r²SCAN gives the (Sb_Si + H_i) complex in diamond cubic silicon (Fd-3m) (spin magnetic moments of 0 and 1 μB in charge states +2 and +1, respectively) (remark: one charge is never the lowest (negative U); the pair isn't bound at some charges; from an extrapolated curve; such barriers missed their lab check, and real ones can be far lower) a classical barrier to electron trapping by the defect in charge state +2, from configuration-coordinate curves of 0.63 eV.
HSE gives the (La_Hf + V_O) complex in monoclinic hafnia (O site, CN = 3 (Hf), d_avg = 2.08 Å, M = 0 μB (q = +1), 1 μB (q = 0)) (remark: the host also self-traps holes; such barriers missed their lab check, and real ones can be far lower) a classical barrier for hole capture at charge state 0 (configuration-coordinate diagram) of 2.06 eV and a Marcus barrier height for hole trapping at the defect with charge 0 of 1.48 eV.
DD-r²SCAN predicts that H_i in β-silicon nitride (P63/m) (N↑ − N↓ equivalent to 0 μB at q = +1 and 1 μB at q = 0, higher-lying local minimum at q = 0) (remark: one charge is never the lowest (negative U); from an extrapolated curve; such barriers missed their lab check, and real ones can be far lower) has a classical barrier to electron trapping by the defect in charge state +1, from configuration-coordinate curves of 0.00 eV and a Marcus barrier for electron capture in charge state +1 of 0.04 eV.
HISS predicts that Ru_Al in alpha-aluminum oxide (N↑ − N↓ equivalent to 1 μB at q = -2 and 2 μB at q = -3, higher-lying local minimum at q = -2) (remark: one charge is never the lowest (negative U); the carrier changes its orbital on the way; such barriers missed their lab check, and real ones can be far lower) has a classical barrier to electron trapping by the defect in charge state -2, from configuration-coordinate curves of 0.05 eV and a Marcus barrier for electron capture in charge state -2 of 0.04 eV.
HSE predicts that the (Ge_Ga + H_i) complex in wurtzite gallium(III) nitride (N↑ − N↓ equivalent to 0 μB at q = +2 and 1 μB at q = +1, higher-lying local minimum at q = +2) (remark: one charge is never the lowest (negative U); the pair isn't bound at some charges; such barriers missed their lab check, and real ones can be far lower) has a classical barrier for hole capture at charge state +1 (configuration-coordinate diagram) of 0.45 eV.
HISS predicts that S on O's site in MgO (Fm-3m) (net spin 1 μB at charge +1 and 0 μB at charge 0) (remark: the carrier changes its orbital on the way; from an extrapolated curve; such barriers missed their lab check, and real ones can be far lower) has a classical barrier for hole capture at charge state 0 (configuration-coordinate diagram) of 0.00 eV.
r²SCAN predicts that Cl on C's site in 4H-SiC (P63mc) (on the hexagonal site of C, net spin 0 μB at charge +3 and 1 μB at charge +2, in a metastable form at charge +3) (remark: such barriers missed their lab check, and real ones can be far lower) has a classical barrier for hole capture at charge state +2 (configuration-coordinate diagram) of 0.24 eV and a Marcus barrier height for hole trapping at the defect with charge +2 of 0.37 eV.
HISS gives Ir_i in low quartz (silicon dioxide) (N↑ − N↓ equivalent to 0 μB at q = -1 and 1 μB at q = -2, higher-lying local minimum at q = -1) (remark: such barriers missed their lab check, and real ones can be far lower) a classical barrier to electron trapping by the defect in charge state -1, from configuration-coordinate curves of 0.02 eV and a Marcus barrier for electron capture in charge state -1 of 0.04 eV.
r²SCAN predicts that Li on Ga's site in β-Ga2O3 (C2/m) (on the Ga site with 4 O neighbours at a mean 1.84 Å, net spin 1 μB at charge -1 and 0 μB at charge -2, in a metastable form at charge -2) (remark: the host also self-traps holes; from an extrapolated curve; such barriers missed their lab check, and real ones can be far lower) has a classical barrier for hole capture at charge state -2 (configuration-coordinate diagram) of 0.11 eV.
HISS predicts that Ru on Ga's site in zinc-blende GaP (F-43m) (net spin 1 μB at charge 0 and 2 μB at charge -1) (remark: the spin is unsure; from an extrapolated curve; such barriers missed their lab check, and real ones can be far lower) has a classical barrier to electron trapping by the defect in charge state 0, from configuration-coordinate curves of 0.84 eV and a classical barrier for hole capture at charge state -1 (configuration-coordinate diagram) of 1.89 eV.
r²SCAN predicts that P_O in IGZO (InGaZnO4) (P2/m) (ordered-cation model, O site with local environment In×3, Zn×1, mean 2.12 Å, N↑ − N↓ equivalent to 1 μB at q = +4 and 0 μB at q = +3) (remark: it has rearranged away from the named sites; one charge is never the lowest (negative U); an unsure charge correction; one vibration describes it poorly; from an extrapolated curve; such barriers missed their lab check, and real ones can be far lower) has a classical barrier to electron trapping by the defect in charge state +4, from configuration-coordinate curves of 0.00 eV, a Marcus barrier for electron capture in charge state +4 of 0.00 eV and a Marcus barrier height for hole trapping at the defect with charge +3 of 0.00 eV.
r²SCAN predicts that the (N_Ge + Si_Ge) complex in diamond-cubic germanium (spin magnetic moments of 0 and 1 μB in charge states +1 and 0, respectively) (remark: one charge would lose its carrier to a band; the carrier changes its orbital on the way; such barriers missed their lab check, and real ones can be far lower) has a classical barrier for hole capture at charge state 0 (configuration-coordinate diagram) of 0.15 eV.
r²SCAN predicts that Ru_Zr in monoclinic zirconium dioxide (P21/c) (N↑ − N↓ equivalent to 1 μB at q = -3 and 0 μB at q = -4, higher-lying local minimum at q = -3) (remark: one charge is never the lowest (negative U); a lower electronic state was found; the carrier changes its orbital on the way; one vibration describes it poorly; the host also self-traps holes; from an extrapolated curve; such barriers missed their lab check, and real ones can be far lower) has a classical barrier for hole capture at charge state -4 (configuration-coordinate diagram) of 1.50 eV.
HISS gives O_i in bixbyite indium(III) oxide (Ia-3) (spin magnetic moments of 1 and 0 μB in charge states -1 and -2, respectively) (remark: one charge is never the lowest (negative U); such barriers missed their lab check, and real ones can be far lower) a classical barrier to electron trapping by the defect in charge state -1, from configuration-coordinate curves of 0.05 eV and a Marcus barrier for electron capture in charge state -1 of 0.03 eV.
DD-r²SCAN gives Mn_La in A-lanthana (spin magnetic moments of 1 and 2 μB in charge states +3 and +2, respectively) (remark: the spin is unsure; may be a broken-symmetry spin state; the host also self-traps holes; such barriers missed their lab check, and real ones can be far lower) a classical barrier for hole capture at charge state +2 (configuration-coordinate diagram) of 0.00 eV and a Marcus barrier height for hole trapping at the defect with charge +2 of 0.00 eV.
HISS predicts that a K dopant on a Zn site in wurtzite zinc oxide (#186) (net spin 1 μB at charge 0 and 0 μB at charge -1) (remark: such barriers missed their lab check, and real ones can be far lower) has a classical barrier to electron trapping by the defect in charge state 0, from configuration-coordinate curves of 0.42 eV, a Marcus barrier for electron capture in charge state 0 of 0.63 eV, a classical barrier for hole capture at charge state -1 (configuration-coordinate diagram) of 0.00 eV and a Marcus barrier height for hole trapping at the defect with charge -1 of 0.01 eV.
r²SCAN gives H_i in hafnium orthosilicate (HfSiO4) (I41/amd) (spin magnetic moments of 0 and 1 μB in charge states +1 and 0, respectively) (remark: one charge is never the lowest (negative U); the carrier changes its orbital on the way; one vibration describes it poorly; such barriers missed their lab check, and real ones can be far lower) a classical barrier for hole capture at charge state 0 (configuration-coordinate diagram) of 0.15 eV.
DD-r²SCAN gives Ga_P in zinc-blende indium(III) phosphide (F-43m) (spin magnetic moments of 2 and 3 μB in charge states +2 and +1, respectively) (remark: one charge is never the lowest (negative U); the same atoms are lower as another defect; the spin is unsure; from an extrapolated curve; such barriers missed their lab check, and real ones can be far lower) a classical barrier to electron trapping by the defect in charge state +2, from configuration-coordinate curves of 0.21 eV.
HSE predicts that V_O in C-type yttria (spin magnetic moments of 0 and 1 μB in charge states +2 and +1, respectively) (remark: the host also self-traps holes; such barriers missed their lab check, and real ones can be far lower) has a classical barrier for hole capture at charge state +1 (configuration-coordinate diagram) of 1.19 eV and a Marcus barrier height for hole trapping at the defect with charge +1 of 0.99 eV.